DFT results

1. alpha-TeO2 (space group P41212, #92), Mn-for-Te substitution, chemical potentials referenced to the elemental phases: hybrid DFT (HSE06) (remark: a hybrid suits this metal reservoir poorly; not checked against measurements) ΔH_f (E_F = E_VBM + E_g/2) -2.22 eV, equilibrium charge state for a mid-gap Fermi level -2 e, formation energy E_f of the defect with charge +3 for a Fermi level at the top of the valence band -1.27 eV, formation energy E_f of the defect with charge +2 for a Fermi level at the top of the valence band -1.25 eV, formation energy E_f of the defect with charge 0 for a Fermi level at the top of the valence band -0.97 eV, formation energy E_f of the defect with charge -1 for a Fermi level at the top of the valence band 0.00 eV
2. amorphous mixed oxide of indium, gallium and zinc in the atomic proportions 1:2:1, O atom (bonded to 2 In and 1 Ga; 2.89 Å from the defect) at interstitial H (charge -1; as a hydroxyl; nearest metals In at 2.7 Å, In at 2.9 Å, Ga at 3.1 Å, Ga at 3.2 Å and In at 3.2 Å): LAK on r2SCAN geometries (remark: such values missed their lab check; a learned potential made the glass; metals trap two of the electrons, and in HSE06 such forms are almost never as stable as charge +1; includes a lasting rearrangement of the glass) ¹⁷O quadrupole coupling C_Q (eQV_zz/h) 5.09 MHz
3. amorphous HfO2 with 6.7 OH groups/nm², C atom (in C2H6ClSi; bonded to 3 H and Si; one of 2 alike) of reacted SiMe2Cl2 (split into C2H6ClSi (on O) and Cl (on Hf)), adsorbed at a surface density of 0.84 × 10¹⁴ per cm²: r2SCAN+rVV10 (remark: one small patch, and a learned potential made the glass; other products may be lower) d_C-H 1.09 angstrom, d_C-Si 1.85 angstrom, vertical position with respect to the top non-H surface atom prior to adsorption 2.2 angstrom
4. Al-terminated D023-ZrAl3(110) covered by a CHC adlayer, surface cell area 1.47 nm²: optB88-vdW//rev-vdW-DF2 (remark: not checked against measurements; the surface itself rearranges; may be far too high, as forms that rebuild the surface were set aside) mean energy of formation per adsorbate from CH4(g) and H2(g) at 12.2 per nm² 3.54 eV
5. amorphous In-Zn oxide (In:Zn = 1:2), Zn atom (bonded to 4 O; 3.54 Å from the defect) at an O vacancy holding two H (charge +2; as one H on metal and a hydroxyl; the missing O was bonded to 1 In and 3 Zn; nearest metals Zn at 1.7 Å, In at 1.9 Å, Zn at 2.2 Å, Zn at 2.7 Å and In at 3.3 Å): DFT (r2SCAN) (remark: such values missed their lab check; a learned potential made the glass) zinc-67 quadrupolar coupling C_Q -17.8 MHz, quadrupole asymmetry parameter η 0.07
6. N substituting for O near the a-Al2O3/a-InGaZnO4 interface, a-InGaZnO4 side of interface 2, d = 2.7 Å: hybrid DFT (HSE06) (remark: one site in one model; the defect moves or rebonds away from this site; an unsure charge correction; this method missed its lab check) thermodynamic charge-state transition energy (+5/+4) measured from the valence band top of amorphous InGaZnO4 1.34 eV
7. unpassivated silicon (100) in the p(2×2) tilted-dimer structure, Cl atom (in Cl4Ta; bonded to Ta; one of 3 alike) of reacted TaCl5 (split into Cl4Ta (on Si) and Cl (on Si)), adsorbed at a surface density of 0.85 × 10¹⁴ per cm²: r2SCAN ΔSCF on r2SCAN+rVV10 geometries (remark: not checked against measurements; other products may be lower; less sure, as electrons probably drifted into a level that the hole pulls down) Cl 2p3/2 core-electron binding-energy shift relative to molecular TaCl5 in the gas phase, Cl bound to Ta, mean over 5 atoms -1.83 eV, screening contribution to the Cl 2p3/2 CLS with respect to Cl bonded to Ta in TaCl5(g), averaged over 5 such reference atoms -1.97 eV
8. rutile GeO2, Co-for-Ge substitution, charge 0, spin 1/2, about D2h symmetry, nucleus: O with 1 Co at 1.87 Å and 2 Ge at 1.89 Å, 1.87 Å from the atom with the most spin, mean of 2 alike: hybrid DFT (HSE06) a_iso(¹⁷O) -1.89 MHz, anisotropic part b of the ¹⁷O hyperfine interaction (A∥ = a_iso + 2b) -10.7 MHz, ¹⁷O C_Q 8.19 MHz, η 0.45, N↑ − N↓ in the atom's Voronoi cell 0.023 electrons, p-projected spin magnetization within the atom's PAW sphere 0.018 electrons
9. fluorinated ZnO(10-10) in the wurtzite structure, 11.9×10¹⁴ F/cm², ligand transfer F* + B(OCH3)3 → OCH3* + BF(OCH3)2, which hands OCH3 to a top Zn atom (originally bonded to 4 F and 1 O), 1.34 nm² surface cell: rev-vdW-DF2//r2SCAN+rVV10 (remark: r2SCAN+rVV10 missed its lab check on barriers; a higher saddle may lie on the way; a lower path may exist; the surface is metastable, as it has a lower form) activation energy E_a, referenced to the adsorbed state 0.79 eV, effective barrier including desorption, defined as the largest rise from any state to a later state 0.84 eV
10. the aqueous cleavage of the Ge-Ge bond of Ge(GeH3)2(OH)-GeH3 (a cluster model of germanium) by water (helped by H3PO4), 3 further explicit waters, etchant at 1 mol/L, direct path with no adduct: ωB97M-V/C-PCM//B3LYP-D4 (remark: this method missed its lab check) G(reactant complex) − G(separated reactants) at 25 °C 38.6 kJ mol⁻¹, G(TS1) − G(separated reactants), Ge-O forms, Ge-Ge breaks, 2 H transfers, 25 °C 151.6 kJ mol⁻¹, free energy at 25 °C of the bond-cleaved intermediate with a new group on the centre, relative to the isolated reactants 163.1 kJ mol⁻¹, free energy of the product complex with respect to the isolated reactants at 25 °C 33.4 kJ mol⁻¹
11. amorphous mixed oxide of indium, gallium and zinc in the atomic proportions 1:3:6, Ga atom (bonded to 4 O; 3.54 Å from the defect) at an O vacancy holding one H (charge +1; as H on metal; the missing O was bonded to 1 Ga and 3 Zn; nearest metals Ga at 1.7 Å, Zn at 2.0 Å, Zn at 2.1 Å, Zn at 2.6 Å and Zn at 3.4 Å): HSE06 on r2SCAN geometries (remark: such values missed their lab check; a learned potential made the glass) ⁷¹Ga quadrupolar coupling constant C_Q 15.0 MHz
12. AlN (space group P63mc), C on N's site at the threading edge (a-type) dislocation, Burgers vector 1/3⟨11-20⟩, line along [0001], glide plane (1-100), core structure: 4 ring, one defect per 10.0 Å of line: HSE06 on r2SCAN geometries (remark: the same calculation in r2SCAN missed its lab check in Si) defect–dislocation binding energy at E_F = E_V + 0.5 eV, positive for attraction 4.22 eV, defect–dislocation binding energy at E_F = E_V + 3.72 eV, positive for attraction 1.97 eV
13. C2H6 on the Al/Ru-terminated (110) surface of RuAl: RPBE//rev-vdW-DF2 (remark: the same calculation in rev-vdW-DF2 missed its lab check) adsorption energy (negative values indicate binding) 0.20 eV, E_form using CH4 gas and H2 gas as references 1.02 eV
14. RuO4 adsorbed on bare Al(111), coverage 0.91 per nm², intact: r2SCAN+rVV10 (remark: this method missed its lab check; at best metastable, as a reacted form is lower in r2SCAN+rVV10) E_ads (negative for stable adsorption) -5.31 eV
15. amorphous In-Zn oxide (In:Zn = 1:3), O atom (bonded to 2 In and 2 Zn; 3.09 Å from the defect) at an O vacancy with one H 4.1 Å away (charge -1; as H on metal; the missing O was bonded to 1 In and 3 Zn; the metals nearest to the vacant site are In at 1.4 Å, Zn at 1.8 Å, Zn at 2.1 Å, Zn at 2.7 Å and Zn at 3.3 Å): HSE06 on r2SCAN geometries (remark: such values missed their lab check; a learned potential made the glass; it may ionize in a larger cell; metals trap two of the electrons, and in HSE06 such forms are almost never as stable as charge +1; the sign means little, as η is near 1) ¹⁷O quadrupole coupling C_Q (eQV_zz/h) -1.64 MHz
16. Si3H8 adsorbed on Ru/Si-terminated CsCl-type RuSi(110) precovered with 6.2 CO per nm², surface cell area 0.97 nm²: r2SCAN+rVV10//rev-vdW-DF2 (remark: the same calculation in rev-vdW-DF2 missed its lab check on clean surfaces; it may split as it lands) adsorption energy (negative values indicate binding) -1.40 eV